Q: What does MACE-MPA-0 (machine-learned potential) give for RuPtGeSi [P4mm] (remark: without LO-TO splitting)?
A: The highest zone-center phonon frequency is 299 cm-1.

Task: estimate the PET-OMat-S+D3(BJ) (machine-learned potential) result for orthorhombic MgGeN2.
Answer: volume 11.8 Å³/atom